Computed values

We ran revTPSS on Mg2PbSe2S (C2/m) and found that its computed bandgap energy is 1.09 eV.
We ran r²SCAN on ScYGe2O7 (C2) and found that its me* is 0.48 m₀.
When In3NAsSb (P3m1) is calculated with r²SCAN (remark: doubtful), the electron-phonon resistivity at 300 K is 104.0 micro-ohm cm.
We ran PBEsol on In4NAs2Sb (P3m1) and found that its heat of formation is 0.09 eV/atom.
We ran PET-OMat-S (machine-learned potential) on Cr2La2O3Se2 (I4/mmm) (in the La2Cr2O3S2 lattice) (remark: without LO-TO splitting) and found that its ω_max(Γ) is 515 cm-1.
When LaMo2Sn2C (P4/mmm) is calculated with PBEsol (remark: without LO-TO splitting), the ω_max(Γ) is 440 cm-1.
When H5NBr2 (Imm2) is calculated with PBEsol+D3(BJ), the minimum optical phonon frequency ω_min at the Γ point (imaginary modes negative) is 64.25 cm-1.
We ran HSE06 on ZnAgCa2 (P4/mmm) and found that its computed bandgap energy is 0.00 eV.
We ran PBEsol on Mg3BN3 (magnesium boron nitride) (P4/mmm) (+2% strain along [001], no Poisson relaxation) (remark: without LO-TO splitting) and found that its ω_max(Γ) is 1724 cm-1.
We ran r2SCAN+D3(BJ) on Ag2CS3 (P21/m) and found that its heat of formation is 0.05 eV/atom.
When Ti2TaW3 (Cmmm) is calculated with PBEsol, the Debye temperature derived from elastic moduli is 288.6 K.
We ran r²SCAN on Mg4Se3Te (R3m) and found that its hole conductivity effective mass (directional harmonic mean) is 0.535 m₀.
When InMn (P6/mmm) is calculated with LAK, the DOS near EF (about ±0.2 eV) is 0.479 states/eV per atom, the spin polarization around the Fermi energy is -44.26 % and the maximum site-projected spin moment is 3.851 μ_B.
When ZnCaGeSe4 (I-4) is calculated with r2SCAN+D3(BJ)-ATM, the me* is 2.51 m₀.
We ran HSE06 on Al3CoTi2 (R-3m) (8 GPa) and found that its average volume per atom is 13.8 Å³ per atom.
We ran MACE-MPA-0 (machine-learned potential) on SnZn2AuCa (I4mm) and found that its shear modulus (VRH average) is 14.75 GPa, its Young's modulus (Voigt–Reuss–Hill average) is 40.47 GPa, its single-crystal elastic constant C11 is 59.17 GPa, its single-crystal elastic constant C12 is 42.89 GPa, its single-crystal elastic constant C13 is 49.47 GPa and its single-crystal elastic constant C33 is 88.80 GPa.
When CsKAg2O4 (C2) (-2% biaxial strain in the (001) plane) is calculated with SevenNet-l3i5 (machine-learned potential), the strain energy is 2.641 meV per atom and the average in-plane stress (σxx + σyy)/2 (tensile > 0) is -0.938 GPa.
We ran PBEsol on LuBaB2O6 (R-3) and found that its heat of formation is -2.76 eV/atom.
We ran r²SCAN on Lu2NBi (P4/nmm) and found that its average volume per atom is 21.8 Å³ per atom.
When Rh2FeHf3 (P4/mmm) is calculated with r2SCAN+SOC, the DOS near EF (about ±0.2 eV) is 0.669 states/eV per atom, the maximum site-projected spin moment is 1.664 μ_B and the maximum on-site orbital magnetic moment (absolute value) is 0.037 μ_B.
We ran optB86b-vdW on NbMnRu2 (P4/mmm) (remark: doubtful: it includes the strain energy of another functional's geometry) and found that its heat of formation is -0.11 eV/atom.
We ran PBEsol on NiHfSi (P4/nmm) and found that its heat of formation is -0.90 eV/atom.
When rhombohedral Al4C3 (R-3m) (-3% biaxial strain in the (10-10) plane, other dimensions held) is calculated with DD-r2SCANH, the computed bandgap energy is 2.18 eV. Measurements on unstrained Al4C3 (R-3m) find a band gap of 2.0 eV (approximate value).
We ran r²SCAN on MgMoO4 (I41/a) and found that its crystallographic density Dx is 4.677 g cm⁻³, its average nearest-neighbor distance is 1.851 angstrom, its unit-cell parameter a is 4.918 angstrom, its cell length c is 10.82 angstrom and its avg. NN distance at the Mg site (8 neighbors) is 2.260 angstrom.
When SbAlSe3 (R3m) is calculated with r2SCAN+D3(BJ), the heat of formation is -0.58 eV/atom.
We ran BEEF-vdW on In2Se (indium(I) selenide) (P-3m1) and found that its DOS near EF (about ±0.2 eV) is 0.179 states/eV per atom and its Fermi velocity averaged over the Fermi surface is 5.711 10⁵ m/s.
We ran revTPSS on BiSnIn2Cu (P3m1) and found that its DOS near EF (about ±0.2 eV) is 0.534 states/eV per atom.
We ran MACE-MPA-0 (machine-learned potential) on Al4Co3Ru (P4/mmm) (remark: without LO-TO splitting) and found that its ω_max(Γ) is 369 cm-1.
We ran r²SCAN on InGaAlBAsN3 (P1) and found that its me* is 0.24 m₀.
We ran SevenNet-l3i5 (machine-learned potential) on HgMg5O6 (C2/m) and found that its shear modulus (VRH average) is 67.67 GPa, its Young's modulus (Voigt–Reuss–Hill average) is 176.1 GPa, its Poisson's ratio (Hill) is 0.301, its longitudinal acoustic velocity (polycrystalline average) is 6.633 km/s, its transverse acoustic velocity vT in polycrystalline form is 3.537 km/s and its Debye temperature derived from elastic moduli is 533.9 K.
When LaRu2In2C (P4/mmm) is calculated with PBEsol+DMFT, the largest long-lived d-shell local moment in the paramagnetic state is 0.093 μ_B, the instantaneous d-shell moment (maximum over sites) is 1.500 μ_B and the mass enhancement m*/m is 1.076.
When Ag2CdSnS2Se2 (C2) is calculated with r²SCAN, the me* is 0.08 m₀.